With r²SCAN with spin–orbit coupling, we obtain for conduction electrons in ZrBi₂SrO₆ (R3, rhombohedral) a thermopower at 300 K for a doping level of 1e+18 cm⁻³ of -595 μV K⁻¹, a thermopower at 300 K for a doping level of 1e+19 cm⁻³ of -397 μV K⁻¹, a thermopower at 300 K for a doping level of 1e+20 cm⁻³ of -207 μV K⁻¹ and a thermopower at 300 K for a doping level of 1e+21 cm⁻³ of -56 μV K⁻¹.